| crystal | system | functional | remark | ¹⁷O quadrupolar coupling constant C_Q [MHz] | electric field gradient asymmetry parameter |
|---|---|---|---|---|---|
| low-density amorphous structure of InGaZnO4 at 5.24 grams per cubic centimetre | O atom (bonded to 1 Ga and 2 Zn; 3.37 Å from the defect) at an O vacancy (charge 0; the missing O was bonded to 2 In and 2 Zn; nearest metals In at 2.1 Å, In at 2.1 Å, Zn at 2.5 Å, Zn at 2.6 Å and Ga at 3.7 Å) | r2SCAN | such values missed their lab check; a learned potential made the glass; includes a lasting rearrangement of the glass | 4.78 | 0.34 |